tetragonal BaAu2GaAl (P4/nmm, no. 129) by PBEsol -> volume per atom 22.1 Å3/atom
monoclinic Ga2Al2NP3 (Cm, no. 8) by r2SCAN+SOC -> volume per atom 17.5 Å3/atom